Calculated properties

Crystal & Case & Functional & Remark & Quadrupole coupling C_Q of ²H [MHz] & Field-gradient asymmetry η \\
\hline
reduced-density amorphous InGaZnO4 (ρ = 5.24 g cm⁻³) & H atom (neighbours Ga at 1.52 Å (which has 3 O), Zn at 1.94 Å (4 O); nearest O at 2.05 and 2.73 Å) at an O vacancy holding one H (charge -1; as H on metal; the missing O was bonded to 1 In, 2 Ga and 1 Zn; nearest metals Zn at 1.6 Å, In at 2.0 Å, Ga at 2.3 Å, In at 3.2 Å and Ga at 3.4 Å) & LAK on r2SCAN geometries & such values missed their lab check, which had only other elements; a learned potential made the glass; it may ionize in a larger cell; metals trap two of the electrons, and in HSE06 such forms are almost never as stable as charge +1 & 0.089 & 0.19 \\